{"formula": "VS2", "sg": "No. 164", "xc": "PBE+D3(BJ)", "volume [Å³ per atom]": 16.0}
{"formula": "Ta2NbC3", "sg": "P-3m1", "xc": "r²SCAN", "density of states within about 0.4 eV of the Fermi level [states/eV per atom]": 0.307}
{"formula": "Ag2AlGaAs2I2", "sg": "No. 5", "case": "(100) surface, 6.1 Å slab", "xc": "GGA-PBEsol", "calculated smallest direct gap [eV]": 1.442}
{"formula": "PaSb2", "sg": "No. 129", "xc": "MACE-MPA-0 (machine-learned potential)", "volume [Å³ per atom]": 27.3}
{"formula": "VWN2", "sg": "P-6m2", "case": "(11-20) surface, 8.5 Å film", "xc": "GGA-PBE", "density of states within about 0.2 eV of the Fermi level [states/eV per atom]": 0.431}
{"formula": "Ni3Ga", "sg": "Pm-3m", "case": "(111) surface, 4.1 Å film", "xc": "GGA-PBE", "density of states within about 0.2 eV of the Fermi level [states/eV per atom]": 1.280, "spin polarisation near the Fermi level [%]": -58.02, "largest spin moment on one atom [μB]": 0.389}
{"formula": "TlAuP2", "sg": "No. 160", "case": "neutral P-on-Tl antisite, relative to the pure elements, supercell of 28 atoms", "xc": "PET-MAD-S 1.6 (machine-learned potential)", "formation energy [eV]": -1.61}
{"formula": "CoPdNi", "sg": "No. 156", "xc": "r²SCAN", "magnetic moment [μB per atom]": 1.00}
{"formula": "Al2PAs", "sg": "Cm", "xc": "GGA-PBE", "remark": "doubtful", "electron effective mass [electron masses]": 0.33}
{"formula": "Na4AgCl5", "sg": "No. 71", "case": "(100) surface, 8.0 Å slab", "xc": "PBE+D3", "calculated smallest direct gap [eV]": 2.685}
{"formula": "Zn2In2Se3S", "sg": "No. 123", "xc": "BLYP", "density of states within about 0.4 eV of the Fermi level [states/eV per atom]": 0.251}
{"formula": "Mo3NbS8", "sg": "No. 187", "case": "P incorporated on the S sublattice (site 4 of 4), 4.17% P-doped", "xc": "r²SCAN+D3(BJ)", "remark": "doubtful", "density of states within about 0.4 eV of the Fermi level [states/eV per atom]": 0.260}